{"compound": "Ni₂ErP₂", "space_group": "I4/mmm", "method": "DFT-r2SCAN", "remark": "4f moments left out", "net spin moment [μ_B/atom]": 0.00}
{"compound": "FePbCs₄O₆", "space_group": "Amm2", "method": "r2SCAN+U", "net spin moment [μ_B/atom]": 0.00}
{"compound": "Hg₂SeS", "space_group": "I-42d", "method": "DFT-r2SCAN", "net spin moment [μ_B/atom]": 0.00}
{"compound": "Ba3SnS", "space_group": "Pnma", "method": "r2SCAN+rVV10", "net spin moment [μ_B/atom]": 0.00}